Simulation summary

With r2SCAN+rVV10, we obtain for RuCp2 adsorbed on amorphous Ta2O5 with 4.7 OH per nm² (coverage 0.79 per nm², intact) (remark: one small patch, and a learned potential made the glass; the surface is metastable, as it has a lower form) a shortest nonbonded distance from adsorbate Ru to surface H of 2.57 Å and a largest change in Ru-C bond length on adsorption of 0.015 Å.